Computed values

compound  symmetry  method  result
pyrochlore ruthenate Ru2Eu2O7  -  r2SCAN  5d orbital population per Eu atom (occupied states) 1.0; centre of gravity of the occupied Eu 5d states with respect to the Fermi energy -4.43 eV; 4f orbital population per Eu atom (occupied states) 6.4; centre of gravity of the occupied Eu 4f states with respect to the Fermi energy -1.20 eV; 4d orbital population per Ru atom (occupied states) 5.8; centre of gravity of the occupied Ru 4d states with respect to the Fermi energy -3.90 eV
InBi3S6  R3m  r2SCAN+rVV10 shifted to the HSE06 gap  theoretical excess of the optical onset over the energy gap 0.48 eV; direct absorption onset at α = 10 μm⁻¹ 2.38 eV; absorption coefficient at 589 nm from direct transitions 2.2 per μm; ideal PCE at 0.5 μm absorber thickness (direct transitions only) 20.6 %
Sn2Ca6O  Fm-3m  r2SCAN  average Bader volume of Ca 16.0 Å^3; average Bader volume of Sn 56.7 Å^3; average Bader volume of O 16.2 Å^3
ZnCu2Pd  P4/mmm  r2SCAN  stiffness coefficient c11 212 GPa; stiffness coefficient c12 138 GPa; stiffness coefficient c13 132 GPa; stiffness coefficient c33 214 GPa; stiffness coefficient c44 92.6 GPa; stiffness coefficient c66 90.3 GPa
Al7Pd4Mg3  C2/m  r2SCAN  DOS at the Fermi level 0.31 per eV per atom
ordered Cd0.5Zn0.5Se  Cm  r2SCAN+rVV10  hole eff. mass (b direction) 0.35 mₑ; valence-band hole effective mass at an angle of 26° to the reciprocal axis c* 0.79 mₑ; hole effective mass at 26 degrees from the crystallographic a direction 1.7 mₑ
Sc2Y2Si2O  I4/mmm  r2SCAN  2p orbital population per O atom (occupied states) 4.9; centre of gravity of the occupied O 2p states with respect to the Fermi energy -6.71 eV
Sn2Ni2SrO7  I4/mmm  r2SCAN  avg. spin mag. moment per Ni (own + induced) 1.9 μB
Ir7Sc3P4  C2/m  r2SCAN  atomic volume 15 A^3/atom
Cs2TiSnO4  Pmmn  r2SCAN  magnitude of C_Q(Ti) 23.6 MHz; highest nuclear quadrupole resonance frequency of titanium 5.02 MHz; electric field gradient (EFG) V_zz at tin nuclei -26.5 ×10²¹ V/m²; Sn quadrupolar asymmetry parameter η_Q 0.78
Y4SbSe3  I4/mmm  r2SCAN+rVV10  D(E_F) with spin-orbit interaction 0.46 per eV per atom
Ca3Zn8In  R3m  r2SCAN  width of the hyperbolic frequency range 0.00 eV; average imaginary part of the interband relative permittivity (800–2500 nm) 68
Sn2CaSb  P4/mmm  r2SCAN+rVV10  unscreened Drude plasma energy 7.17 eV; minimum unscreened plasma energy over polarizations 6.29 eV; lowest-energy plasmon 13.61 eV; LSPR quality factor −ε′/ε″ (λ = 633 nm) 1.2; solar absorptivity of the opaque material 20 %; visible light transmittance of a 10 nm film 19 %
CuCaSF  P4/nmm  r2SCAN  electron eff. mass (ab plane) 0.35 mₑ; m_e* along c 0.55 mₑ
FeVP  Pnma  HSE06  theoretical energy gap 0.0 eV
Rh7Zr4Ge6  Im-3m  r2SCAN  bulk elastic modulus 188 GPa
NbRhIrZn  F-43m  r2SCAN  ω_p 3.44 eV; r.m.s. Fermi speed 3.25 ×10⁵ m/s; resistivity–mean free path product (ρλ) 15.0 ×10⁻¹⁶ Ω m²; spin polarization of the current 46 %
NiYCa  Cmcm  r2SCAN  small-sphere absorption in water over the 400–700 nm range 29 μm²/μm³; small-sphere absorption in water over the 700–1350 nm range 7.2 μm²/μm³
Nb3Ta2Ti  C2/m  r2SCAN  theoretical energy gap 0.0 eV
EuRb2Br4  Pbam  r2SCAN+rVV10  Eu atomic magnetic moment μ(Eu) 6.89 μB
AuLa2N  Pnma  r2SCAN+rVV10  average Bader volume of La 23.1 Å^3; average Bader volume of Au 37.3 Å^3; average Bader volume of N 17.3 Å^3
BiCeCl6  C2/m  r2SCAN+rVV10  magnetic moment 0.1 μB per atom
Co12Sc2P7  P-6  r2SCAN  DOS at the Fermi level 0.35 per eV per atom
PdScSb  P6_3mc  r2SCAN  reflectivity at 450 nm 51 %; reflectivity at 550 nm 46 %; reflectivity at 633 nm 45 %; reflectivity at 650 nm 45 %